Calculated properties

ZnCd2S3 [Pmn2_1], (100) face, 8.0 Å film; HSE03; conduction band minimum below the vacuum level: 3.83 eV